TiSi2 [Fddd], F migration by the interstitial mechanism, with a the shortest axis and c the longest by PBEsol on rescaled r2SCAN geometries (remark: not checked against measurements; by separate channels that join only at a higher energy) -> migration energy Em within the (010) plane excluding ZPE 0.29 eV, diffusion barrier in the (010) plane with r2SCAN zero-point correction 0.29 eV